Computed values

crystal  space group  functional  remark  result
Al2SbP  I-42d, No. 122  r2SCAN + SOC  -  SO split-off energy 0.38 eV; spin-splitting energy ΔE (VB) 2 meV; linear-in-k valence-band spin-splitting parameter 0.11 eV Å; spin splitting of the conduction band 0.00 meV
ScPt4  Imma, No. 74  DFT (r2SCAN)  -  N(E_F) including spin-orbit coupling 0.63 per eV per atom; E_coh with spin-orbit coupling 5.73 eV per atom
VFeRu  P-3m1, No. 164  DFT (r2SCAN)  -  imaginary part of the dielectric constant due to interband transitions at 3 eV 33; imaginary part of the dielectric constant due to interband transitions at 5 eV 9.7
Y2FeGe2  C2/m, No. 12  DFT (r2SCAN)  metallic, and in good metals electrons carry most of the heat  K/G 1.50; longitudinal sound velocity v_L 5.20 km/s; S-wave velocity V_S 3.09 km/s; Debye velocity 3.42 km/s; Debye characteristic temperature 373 K; κ_L,min 0.85 W m-1 K-1
Li4SnIrO6  C2, No. 5  hybrid DFT (HSE06)  -  largest absolute integrated magnetization in any Ir atomic sphere 0.51 Bohr magnetons
Li4PbGeO6  C2  DFT (r2SCAN)  -  mean atomic volume 10 Å3/atom
Ta2WRu5B2  P4/mbm  DFT (r2SCAN)  -  perceptual lightness L* 79; colour parameter a* 0.00; b* value -3; CIELAB chroma 3
Rb2AgRhCl6  Fm-3m, No. 225  r2SCAN+rVV10 shifted to the HSE06 gap  -  direct contribution to the absorption coefficient at 589 nm 0.00 per μm; ideal solar cell efficiency η (thickness L = 0.5 μm, direct absorption) 4.4 %